Calculated properties

When a 4-atom Mo cluster on the hydroxylated m-HfO$_{2}$ ($\bar{1}$11) surface, with terminal and bridging OH coverages of 2.3 and 2.3 nm⁻² (lowest form found, unreacted with the surface) is calculated with r2SCAN+rVV10 (remark: this method missed its lab check; the intact adatom is only metastable; rests on an intact structure that is metastable against reacting with the surface), the −E$_{form}$ per atom of the adsorbed cluster, relative to isolated adatoms (positive = stable) is 1.90 eV.

When Be$_{\mathrm{C}}$–Va$_{\mathrm{C}}$ in diamond (C) (charge -2, spin 1, about C3v symmetry, nucleus: C with 3 C at 1.51 to 1.53 Å and 1 Be at 1.73 Å, 2.96 Å from the atom with the most spin, mean of 3 alike) is calculated with r2SCAN on HSE06 geometries (remark: in a test radical the isotropic part was over 25% off the all-electron value), the ¹³C isotropic hyperfine parameter a$_{iso}$ is 17.5 MHz and the dipolar ¹³C hyperfine coupling constant T (A∥ = a$_{iso}$ + 2T) is 3.51 MHz.

We ran r²SCAN on cleavage along the (100) plane of GeO$_{2}$ (No. 136) (rutile-type structure, cut between atomic planes 0.50 Å apart, with O outermost on both sides) and found that its tensile stress across the cleavage plane when rigidly opened by 0.15 Å is 19.9 GPa, its tensile stress across the cleavage plane when rigidly opened by 0.3 Å is 28.7 GPa, its tensile stress across the cleavage plane when rigidly opened by 0.45 Å is 30.1 GPa, its tensile stress across the cleavage plane when rigidly opened by 0.6 Å is 28.9 GPa, its tensile stress across the cleavage plane when rigidly opened by 0.8 Å is 23.8 GPa and its tensile stress across the cleavage plane when rigidly opened by 1.05 Å is 17.0 GPa.

When the gas-phase oxidative addition WCp2 + Cl2 → WCp2Cl2 is calculated with ωB97X-D3(BJ), the cleaved Cl-Cl bond distance in the product is 3.19 angstrom, the bond order (Mayer) of the cleaved chlorine–chlorine bond in the reaction product is 0.00, the d(W–Cl) of the new bond in the product is 2.44 angstrom, the Mayer bond index for the W-Cl bond formed in the product is 0.88 and the Hirshfeld atomic charge q(W) in the product is 0.34 e.

We ran r²SCAN on monoclinic (P21/c) HfO2 with Sr on 6.25% of the cation sites and Mo on 6.25% of the cation sites (stress-free, one quasi-random Hf28Sr2Mo2O64 cell) (remark: not checked against measurements) and found that its energy relative to the polar o-phase (Pca2_1) is -37.0 meV per formula unit.

When Hf$_{\mathrm{Al}}$–Ti$_{\mathrm{Al}}$ in w-AlN (charge +1, spin 1/2, about Cs symmetry, nucleus: Ti with 4 N at 1.94 to 2.08 Å, part of the defect and with the most spin) is calculated with DD-PBE0 on HSE06 geometries (remark: not checked against measurements), the C$_{Q}$(⁴⁷Ti) is -31.4 MHz.

We ran r²SCAN on a Zn atom (with a share of the trapped electrons; neighbours O at 1.97, 1.99 and 2.07 Å; nearest metal Zn at 2.51 Å; 1.59 Å from the defect) at an O vacancy (charge 0; the missing O was bonded to 4 Zn; nearest metals Zn at 1.6 Å, Zn at 1.8 Å, Zn at 1.8 Å, Zn at 2.2 Å and Zn at 2.7 Å) in amorphous In-Zn mixed oxide with a molar In-to-Zn ratio of 1:5 (remark: such values missed their lab check; a learned potential made the glass; it may ionize in a larger cell) and found that its C_Q(⁶⁷Zn) is -21.5 MHz and its EFG asymmetry parameter η is 0.48.

When the reaction CH3CH(CH3)OH* → CH3C(CH3)OH* + H* on Rh(111) precovered with 1.9 (Cp) per nm² (1.57 nm² cell) is calculated with r2SCAN+rVV10//rev-vdW-DF2 (remark: the same calculation in rev-vdW-DF2 missed its lab check on clean surfaces' barriers; the slab's lower magnetic state isn't used), the barrier height from the adsorbed reactant to the transition state is 0.79 eV.

We ran GGA-PBEsol on Mo$_{5}$Si$_{3}$ (No. 140) (W5Si3-type structure, in shear on (110) along [1-11], other stresses relaxed) and found that its τ$_{true}$ at shear strain γ = 1.4% is 1.91 GPa, its τ$_{true}$ at shear strain γ = 3.5% is 4.73 GPa, its τ$_{true}$ at shear strain γ = 7% is 9.12 GPa, its τ$_{true}$ at shear strain γ = 10.5% is 12.9 GPa, its τ$_{true}$ at shear strain γ = 14% is 15.7 GPa and its τ$_{true}$ at shear strain γ = 17.5% is 17.7 GPa.

When NH3 adsorbed on Mo(110) precovered with 3.6 PF3 per nm² (1.12 nm² cell) is calculated with RPBE//rev-vdW-DF2 (remark: the same calculation in rev-vdW-DF2 missed its lab check on clean surfaces), the adsorption energy E$_{ads}$ (negative = bound) is -0.85 eV and the change in adsorption energy relative to the clean surface (positive = weaker binding) is -0.19 eV.

We ran RPBE//r2SCAN+rVV10 on the reaction Si-O-H* + SiH(NMe2)3 → Si-O-SiH(NMe2)2* + HNMe2 (next cycle's ligand exchange; following O-H* + SiCl4 → O-SiCl3* + HCl and then O-SiCl3* + H2O → O-SiCl2(OH)* + HCl and then O-SiCl2(OH)* + H2O → O-SiCl(OH)2* + HCl and then O-SiCl(OH)2* + H2O → O-Si(OH)3* + HCl; the grafted Si is bonded to one O of the surface) on α-cristobalite SiO$_{2}$(101) slab with 4.9 single Si–OH groups per square nanometer of surface (1.63 nm² cell) (remark: r2SCAN+rVV10 missed its lab check on barriers) and found that its activation energy from the adsorbed state is 0.56 eV, its transition-state energy relative to the separated reactants is 0.90 eV, its transition-state energy relative to the adsorbed products is 1.27 eV and its effective barrier with desorption included (largest climb from any state to a later one along the reaction path) is 0.90 eV.

When a C atom (bonded to 3 H and C; 2.8 Å above the adsorbate-free surface's top heavy atom; one of 2 alike) of intact adsorbed tBuCOOH on clean TiN(100) surface (coverage 0.86 per nm²) is calculated with RPBE ΔSCF on r2SCAN+rVV10 geometries (remark: not checked against measurements; at best metastable, as a reacted form is lower; the hole is probably overscreened in this small cell), the core-level C 1s binding-energy shift (relative to C bonded to 3 H and C in gaseous tBuCOOH, a mean over 3 such atoms, after adding the adsorbate-free surface's work function) is -2.13 eV.

We ran r2SCAN-D4//ωB97X-D3(BJ) on the gas-phase ligand exchange ScBr3 + Ga(CH3)3 → Sc(CH3)Br2 + Ga(CH3)2Br (remark: not checked against measurements) and found that its H(products) − H(reactants) at 298 K is 58.4 kJ/mol.

When Al(C$_{2}$H$_{5}$)$_{3}$(ads) → Al(C$_{2}$H$_{5}$)$_{2}$(ads) + C$_{2}$H$_{5}$(ads) on the Al-terminated (110) surface of Al$_{3}$Ta at a CH$_{3}$ precoverage of 7.2 nm⁻² (1.4 nm² cell) is calculated with RPBE//rev-vdW-DF2 (remark: the layer has a lower arrangement that the search missed; only an estimate, as no saddle converged), the E$_{TS}$ − E(gas-phase reactant) is 3.42 eV.

When a C atom (in C4H10Ga; bonded to 3 H and C; one of 2 alike) of reacted GaEt3 (split into C4H10Ga (on Ge) and C2H5 (on Si)) on pristine Si$_{0.5}$Ge$_{0.5}$(100) with buckled dimers in a p(2×2) arrangement (coverage 0.82 per nm²) is calculated with r2SCAN ΔSCF on r2SCAN+rVV10 geometries (remark: not checked against measurements; one random arrangement of the alloy; other products may be lower), the C 1s binding energy shift relative to C bonded to 3 H and C in gas-phase GaEt3 is -0.82 eV, the initial-state part of the C 1s shift (relative to C bonded to 3 H and C in gaseous GaEt3) is 0.86 eV and the final-state effect on the C 1s BE shift relative to C bonded to 3 H and C in gaseous GaEt3 is -1.68 eV.

We ran HSE on an O vacancy near the interface of Al2O3 on Al0.25Ga0.75N(0001) (0.8 Å into the amorphous Al2O3 from interface 1, the Ga face, (0001), of Al0.25Ga0.75N against Al2O3, at a site bonded to 2 Al + 1 Ga) (remark: one site in one model; a metastable level; a lower structure may be missing; this method missed its lab check) and found that its (+2/+1) charge transition level above the VBM of Al$_{0.25}$Ga$_{0.75}$N is 2.28 eV, its (+2/+1) charge transition level below the CBM of Al$_{0.25}$Ga$_{0.75}$N is 1.43 eV, its +2/+1 CTL referenced to the VBM of amorphous Al$_{2}$O$_{3}$ is 2.58 eV and its E$_{C}$ − E$_{t}$ (+2/+1, a-Al$_{2}$O$_{3}$) is 2.86 eV.